Simulation summary

## MgMo2O4 (No. 227)
HSE06, on the structure from r2SCAN+U results
electronic part of the relative permittivity (εel): 4.92

## ThTa2O7(401) surface (No. 12)
r2SCAN+rVV10 results
γ_surf: 1.18 J/m2

## BaSr2MgSi2O8 (No. 164)
r2SCAN results
proportion of the positive part of the thermal expansion coefficient α at 300 K cancelled by phonons with Grüneisen parameter γ < 0, from the r2SCAN functional: 0.00 %
orientationally averaged coefficient of linear thermal expansion αL at 300 K from fully quasiharmonic r²SCAN calculations: 13.5 10⁻⁶/K
r2SCAN mismatch in average coefficient of linear thermal expansion over 300–1000 K against a target of 5 × 10⁻⁶/K: 8.81 10⁻⁶/K

## zircon-type TmVO4(100) surface
PBEsol results
γ_surf: 0.60 J/m2